Formula, Symmetry, Case, observed, Functional, Remark, Result
Sn2Ge3Si3, Cm, +2% uniaxial strain along [100], -, GFN1-xTB (tight binding), -, strain-induced change in total energy 3.138 meV atom⁻¹; longitudinal stress in uniaxial tension (+) or compression (−) 1.956 GPa
MgZnO2, Cm, +1.5% uniaxial strain along [001], -, DFT (PBE), -, me* 0.26 m₀
NaScNi4Si2, P-6m2, -, -, PET-OMat-S (machine-learned potential), -, lowest zone-centre optic mode frequency (negative when imaginary) 71.47 cm-1
rutile-type silica, -, +0.75% shear strain between [110] and [001], -, DFT (PBEsol), "doubtful: differences from other cells or methods may come from unequal k-meshes, smearings or other settings", lowest zone-centre optic mode frequency (negative when imaginary) 217.5 cm-1
trigonal SnSi4C5, "P3m1, no. 156", +1% uniaxial strain along [1-100], -, DFT (PBEsol), -, me* 0.41 m₀
A15 V3Si, Pm-3n, at 12 GPa, -, BLYP, without LO-TO splitting, ω_max(Γ) 349 cm-1
hexagonal barium sulfide, "P6_3/mmc, no. 194", +2.4% uniaxial strain along [1-100], "unstrained BaS (rock salt, Fm-3m): band gap 3.8 eV (indirect)", DFT (r2SCAN), -, theoretical bandgap 2.70 eV
tetragonal tetrapalladium sulfide, "P-42_1c, no. 114", -, -, AM05, -, mean density of states in a window of roughly ±0.2 eV centred on EF 0.541 states/eV per atom
CuPt-type InGaP2, -, at 1.5 GPa, -, RPBE, -, lowest zone-centre optic mode frequency (negative when imaginary) 64.13 cm-1
rhombohedral intermetallic CoPt2Al, "R3m, no. 160", -, -, EAM (force field), -, second-order elastic constant C44 53.54 GPa; ν_VRH 0.362; aggregate compressional wave velocity VP 4.495 km/s; aggregate shear-wave velocity VS 2.091 km/s; Debye temperature from elastic wave velocities 289.2 K
trigonal GaAlSeS, "P3m1, no. 156", -, -, MACE-MPA-0+D3(BJ) (machine-learned potential), -, bulk elastic modulus 33 GPa
CdCl2, -, sheet, -, revPBE+D3(BJ), -, ionisation energy 7.96 eV
orthorhombic nickel copper antimonide Ni5CuSb2, "Amm2, no. 38", -, -, MACE-MPA-0 (machine-learned potential), without LO-TO splitting, ω_max(Γ) 214 cm-1
rhombohedral Co4SiGe3, "R3, no. 146", -, -, DFT (PBEsol), -, polycrystalline shear modulus in the Voigt-Reuss-Hill approximation 95.57 GPa; VRH-averaged elastic modulus E 246.7 GPa; second-order elastic constant C11 330.2 GPa; second-order elastic constant C12 136.2 GPa; second-order elastic constant C13 123.9 GPa; second-order elastic constant C33 341.0 GPa
trigonal Ti2HfCN2, "P3m1, no. 156", -, -, DFT-LDA, -, mean density of states in a window of roughly ±0.2 eV centred on EF 0.347 states/eV per atom
rock-salt TiC, Fm-3m, -, "density 4.938 g/cm³ (NaCl type, X-ray density), a = 4.329 Å (fcc)", DFT (PBEsol), -, mass density 5.025 g/cc; ⟨dNN⟩ 2.147 angstrom; a 4.293 angstrom; mean distance between the titanium site and the 6 closest atoms 2.147 angstrom
WMnP2Br2, P-6m2, -, -, rev-vdW-DF2, -, theoretical bandgap 0.00 eV
orthorhombic lead hafnium titanium oxide Pb2HfTiO6, "Amm2, no. 38", -, -, SevenNet-l3i5 (machine-learned potential), without LO-TO splitting, ω_max(Γ) 683 cm-1
hexagonal intermetallic Ag2InSn, "P-6m2, no. 187", -, -, DFT-LDA, -, formation energy 0.06 eV atom⁻¹
rhombohedral TaNbCN, "R3m, no. 160", -, -, DFT-LDA, -, mean density of states in a window of roughly ±0.2 eV centred on EF 0.301 states/eV per atom; avg. Fermi velocity vF 7.869 10⁵ m/s
Cd2Zn3S5, R3m, -, -, mBJ, -, directionally averaged hole effective mass (harmonic mean) 0.726 m₀
tetragonal vanadium niobium oxide VNbO4, "I-4m2, no. 119", spins ferromagnetic, -, DFT (PBEsol), -, cell volume per atom 12.0 Å^3/atom
tetragonal LiBiHfZrO6, "I-4, no. 82", -, -, DFT (PBE), doubtful, directionally averaged hole effective mass (harmonic mean) 1.462 m₀
orthorhombic strontium palladium oxide Sr2PdO3, "Immm, no. 71", -1% uniaxial strain along [001], -, HSE06@PBE, -, theoretical bandgap 2.00 eV